film of crystalline WN on amorphous HfO₂, interfacial oxygen 2 nm⁻² / DFT-r2SCAN (remark: a learned potential made the glass) / work function of the parted electrode 5.023 eV / unrelaxed work of separation 3.545 J/m²
crystalline Nb3AlN4 on amorphous HfO2 with 7 O/nm² between them / DFT-r2SCAN (remark: a learned potential made the glass) / work function of the parted electrode 5.969 eV
Rh3Nb on amorphous HfSiO4 / DFT-r2SCAN (remark: a learned potential made the glass) / work function of the parted electrode 4.269 eV / unrelaxed work of separation 1.330 J/m²
film of crystalline ZrC on amorphous HfO₂, interfacial oxygen 4.5 nm⁻² / DFT-r2SCAN (remark: a learned potential made the glass) / work function of the parted electrode 4.574 eV
film of crystalline Mo₃NbN₄ on amorphous ZrO₂, interfacial oxygen 7 nm⁻² / DFT-r2SCAN (remark: a learned potential made the glass) / work function of the parted electrode 6.509 eV
largely disordered PbTi on amorphous Al2O3 with 4.5 O/nm² between them / DFT-r2SCAN (remark: a learned potential made the glass) / work function of the parted electrode 4.075 eV
film of crystalline Ti₃MoN₄ on amorphous ZrO₂, interfacial oxygen 4.5 nm⁻² / DFT-r2SCAN (remark: a learned potential made the glass) / work function of the parted electrode 6.049 eV
film of crystalline CdMo on amorphous ZrO₂, interfacial oxygen 7 nm⁻² / DFT-r2SCAN (remark: a learned potential made the glass) / work function of the parted electrode 4.884 eV / unrelaxed work of separation 2.215 J/m²